Simulation summary

When undoped V2Sr3O8 (rhombohedral, R-3m) is measured, the optical gap is 3.85 eV (fundamental absorption boundary, optical absorption). As substituting for vanadium (As_V) in V2Sr3O8 (space group R-3m) (1 out of 4) was studied in LAK, where its calculated widest gap near the Fermi level equals 4.366 eV and its calculated gap between filled and empty levels equals 4.366 eV.

P substituting for Se (PSe) in SnCdAg2S2Se2 (space group C2) (1 out of 8) was studied in HSE06, where its calculated widest gap near the Fermi level equals 0.687 eV and its calculated gap between filled and empty levels equals 0.000 eV.